DFT results

Formula	Space group	Case	Functional	E_f [eV atom⁻¹]	expt.
monoclinic PbTiO4	P21/c, monoclinic	-	r²SCAN+rVV10	-2.15	-
monoclinic TlAlS2	C2/c, monoclinic	-	r2SCAN meta-GGA	-1.05	-
monoclinic Ni3VW2O12	P2/c, monoclinic	-	r2SCAN meta-GGA	-1.93	-
T′-La2CuO4	I4/mmm	-	r²SCAN+U+rVV10	-2.95	-
sillenite-type Bi12SiO20	-	-	r2SCAN meta-GGA	-1.47	-
monoclinic CoSb2	-	treated as non-magnetic	r2SCAN meta-GGA	-0.08	CoSb2 (P21/c): formation enthalpy -54 kJ/mol, or -0.187 eV/atom (298 K)
rhombohedral Th3CO4	R-3m, rhombohedral	-	r2SCAN meta-GGA	-3.22	-
tetragonal CuAlSiTe4	I-4, tetragonal	-	r²SCAN+rVV10	-0.24	-
Sr3ScAlN4	Pnna	-	r²SCAN+rVV10	-1.31	-
monoclinic NaScHf2S6	C2/m, monoclinic	-	r2SCAN meta-GGA	-1.90	-
hexagonal Ti2SnN	P63/mmc, hexagonal	-	r2SCAN meta-GGA	-1.16	-
Mg18Ti6O23	Pmmm	-	r2SCAN meta-GGA	-2.83	-
tetragonal Ti4WSi5As5	P4/n, tetragonal	-	r2SCAN meta-GGA	-0.59	-
monoclinic LiTl11Pa4F32	Pm, monoclinic	-	PBE0	-3.02	-
triclinic V2O5	P1, triclinic	treated as non-magnetic	r²SCAN+U	-2.24	V2O5 (Pmmn): formation enthalpy -1558 kJ/mol (298 K)
hexagonal TiV2AlB4	P63/mmc, hexagonal	-	DFT (PBEsol)	-0.81	-
Mg5Si3	P63/m	-	DFT (PBEsol)	-0.11	-
cubic Bi25GaO40	P23, cubic	treated as non-magnetic	r2SCAN meta-GGA	-1.29	-
rhombohedral ordered CoGe0.5Si1.5	R-3m, rhombohedral	-	r2SCAN meta-GGA	-0.28	-
Mo2InB2	I-4m2	-	r2SCAN meta-GGA	-0.32	-
tetragonal Mg2Sc3S5	I4/mmm, tetragonal	-	r²SCAN+rVV10	-1.96	-
monoclinic BaZr4N6	P2/m, monoclinic	-	r2SCAN meta-GGA	-1.71	-
monoclinic K11La13N2S23	Pm, monoclinic	-	r2SCAN meta-GGA	-2.12	-
monoclinic NaTaN2	P2/c, monoclinic	-	r2SCAN meta-GGA	-1.12	-